Hf2ZrC2N (space group P-3m1), neutral N-on-C antisite, 24-atom cell, from the pure elements by r2SCAN meta-GGA -> formation enthalpy -1.72 eV
YRh2Ga2 (space group P4/nmm), (100) facet, slab thickness = 6.3 Å by PET-OMAD-S (machine-learned potential) -> surface formation energy 1.47 J/m2
WMo3S7Te (space group Pm), neutral S vacancy (site 7 of 7), 24-atom cell, from the pure elements by SCAN+rVV10 (remark: doubtful: it includes the strain energy of another functional's geometry) -> formation enthalpy 3.42 eV
SrNi3Al2 (space group P6/mmm), aluminum-site indium, site fraction 1/12 by HSE06 hybrid DFT -> D(E) averaged from about 0.4 eV below to about 0.4 eV above EF 0.282 states/eV per atom
InGaAlP3 (space group Cc) by HISS -> calculated direct gap Eg,dir 2.942 eV, reciprocal of the direction-averaged inverse hole effective mass 0.273 m_0
PdAu2Sn4 (space group C2/m), (010) facet, slab thickness = 6.3 Å by PET-OMat-S (machine-learned potential) -> surface formation energy 0.62 J/m2
In4NP2As (space group Pmm2) by HSE06 hybrid DFT -> D(E) averaged from about 0.4 eV below to about 0.4 eV above EF 0.024 states/eV per atom
ordered GaP0.25As0.75 (space group P-4m2), neutral phosphorus antisite on the arsenic site (site 2 of 2), 32-atom cell, chemical potentials of the pure elements by HSE06 hybrid DFT (remark: doubtful: it includes the strain energy of another functional's geometry) -> formation enthalpy -0.10 eV
Co4PtNi8 (space group C2/m), (100) facet, slab thickness = 3.9 Å by r2SCAN meta-GGA -> surface formation energy 2.56 J/m2
TiSnS4 (space group Imma), (110) surface, 5.0 Å film by HSE06 hybrid DFT -> conduction band minimum below the vacuum level 4.80 eV
FrKCl2 (space group R-3m), (11-20) surface, 11.7 Å film by GGA-PBEsol -> surface formation energy 0.21 J/m2
KRhS2 (space group C2/m) by PET-OMat-S (machine-learned potential) -> G_VRH 36.11 GPa, Hill Young's modulus EH 91.53 GPa, Poisson's ratio (Voigt–Reuss–Hill average) 0.268, longitudinal sound speed in the polycrystalline material 5.236 km/s, speed of sound (shear waves, polycrystal) 2.950 km/s, elastic Debye temperature θD 356.3 K
Pb2HgO2Cl2 (space group C2/m) by GGA-PBEsol -> volume per atom 21.6 Å^3/atom
CaAg3Ga3 (space group P21/m), (010) facet, slab thickness = 8.7 Å by r2SCAN meta-GGA -> D(E) averaged from about 0.2 eV below to about 0.2 eV above EF 0.405 states/eV per atom
Sc3Pd2Cu (space group P4/mmm), (110) facet, slab thickness = 6.9 Å by r2SCAN+D3(BJ) -> surface formation energy 1.67 J/m2
WFePt2 (space group I4/mmm) by MACE-MPA-0 (machine-learned potential) (remark: without LO-TO splitting) -> maximum zone-center phonon frequency (no LO-TO splitting) 208 cm-1
CaLaPd5P2 (space group P4/mmm), lanthanum-site yttrium, site fraction 1/4 by r2SCAN-L -> D(E) averaged from about 0.4 eV below to about 0.4 eV above EF 0.250 states/eV per atom
PdZn5 (space group P-62m), neutral vacant zinc site (next to 2 Pd and 10 Zn), periodic cell with 36 atoms by GGA-PBEsol -> D(E) averaged from about 0.4 eV below to about 0.4 eV above EF 0.275 states/eV per atom
Zr4TiZn (space group P4/mmm), (101) facet, slab thickness = 9.0 Å by r2SCAN meta-GGA -> electron work function 3.34 eV
ordered Mg0.25Cd0.5Zn0.25Se (space group Pm), neutral hydrogen in an interstitial position, periodic cell with 32 atoms by HSEsol -> calculated largest energy gap near the Fermi level 1.008 eV, calculated E_LUMO − E_HOMO 0.571 eV, total magnetization of the cell 1 μB, largest local magnetic moment (spin contribution) 0.123 μB
Sr4In2Ga (space group R-3m) by GGA-PBEsol (remark: without LO-TO splitting) -> maximum zone-center phonon frequency (no LO-TO splitting) 117 cm-1
Sn2Ge3 (space group I41), neutral Ge vacancy (next to 2 Ge and 2 Sn), 30-atom cell by HSE06 hybrid DFT -> D(E) averaged from about 0.4 eV below to about 0.4 eV above EF 0.150 states/eV per atom
IrCo2Al, slab model of the (110) surface, roughly 7 angstroms thick by GGA-PBEsol -> lattice constant a 3.703 angstrom, b 6.891 angstrom, average nearest-neighbour interatomic distance 2.446 angstrom, thickness t measured between outermost atomic centres 5.888 angstrom
famatinite-type Cu3SbSe4, antimony-site magnesium, site fraction 1/4 by r2SCAN+D3(BJ) -> D(E) averaged from about 0.4 eV below to about 0.4 eV above EF 0.445 states/eV per atom
CaLaAsSe (space group R3m), neutral lanthanum antisite on the calcium site, periodic cell with 28 atoms by HSE06 hybrid DFT -> calculated largest energy gap near the Fermi level 1.132 eV, calculated E_LUMO − E_HOMO 0.000 eV
CoO2 (space group R-3m), nanosheet, 1-layer slab by r2SCAN+D3(BJ) -> calculated band gap 0.00 eV
HgIn2PbCl4 (space group C2/m), (010) facet, slab thickness = 4.3 Å by r2SCAN meta-GGA -> conduction band minimum below the vacuum level 2.77 eV
FeNi4, slab model of the (100) surface, t_film ≈ 7 Å, surface ∥ parent {211}_cubic, outermost Ni → Pt by GGA-PBEsol -> electron work function 5.36 eV
Au2Pd3Sn2 (space group C2/m), (100) facet, slab thickness = 9.0 Å by r2SCAN meta-GGA -> average nearest-neighbour interatomic distance 2.676 angstrom, slab thickness between the outermost nuclei 7.543 angstrom, shortest interatomic contact 2.539 angstrom
Fe4Pd5 (space group I4/mmm) by PBEsol+DMFT -> largest persistent d-electron local moment in the paramagnet 2.793 μB, maximum instantaneous local moment of a d shell 2.940 μB
P, substitutional arsenic atom in a sheet, site fraction 1/48 by r2SCAN meta-GGA -> lattice constant a 3.296 angstrom, b 4.640 angstrom, thickness t measured between outermost atomic centres 2.285 angstrom, mean distance between the dopant and its 3 nearest neighbours 2.349 angstrom, relative change in area per atom 0.319 %
Zr2CS MAX phase, (11-20) facet, slab thickness = 5.1 Å by PET-MAD-S 1.6 (machine-learned potential) -> surface formation energy 2.33 J/m2